DFT results

* H_i near the a-SiO2/a-InGaZnO4 interface, 0.3 Å into the amorphous SiO2 from interface 2, bonded to 1 O at charge +1, bonded to 1 In + 1 Zn at charge -1: TASK (remark: one site in one model; one charge is only metastable; the H stays a proton, with its electrons on the stack's own atoms; a charge may be bound only by the small cell; its depth differs with its charge; the same calculation in HSE06 missed its lab check) thermodynamic charge-state transition energy (+1/0) measured from the valence band top of amorphous InGaZnO4 3.15 eV
* an O vacancy near the interface of amorphous Al2O3 on amorphous InGaZnO4, 5.1 Å into the amorphous Al2O3 from interface 1, at a site bonded to 4 Al: HSE06 hybrid DFT (remark: one site in one model; one charge is only metastable; this method missed its lab check) thermodynamic charge-state transition energy (+1/0) measured from the valence band top of amorphous InGaZnO4 3.32 eV, (+1/0) charge transition level below the CBM of amorphous InGaZnO4 -0.70 eV, thermodynamic charge-state transition energy (+1/0) measured from the valence band top of amorphous Al2O3 3.11 eV, (+1/0) charge transition level below the CBM of amorphous Al2O3 2.32 eV